Calculated properties

According to DFT (r2SCAN), the (110) facet of Ca$_{3}$Ga$_{4}$O$_{9}$ [Cmm2, orthorhombic] has a surface energy of 1.4 J/m².